According to r²SCAN, SrAuIn3 (I4mm) has a calculated density of 7.90 g/cm3, a decomposition energy (negative if stable) of -21 meV per atom, an E_coh per atom of 3.05 eV per atom and a DOS at the Fermi level of 0.37 per eV per atom.
According to r2SCAN+rVV10, Gd3BiO3 (C2/m) has a mean atomic volume of 19.4 A^3/atom.
According to r²SCAN, CuPdO2 (P42/mmc) has a mean atomic volume of 11.6 A^3/atom.
According to r²SCAN, ZnSnSbP (Cc) has a mean atomic volume of 26.7 A^3/atom.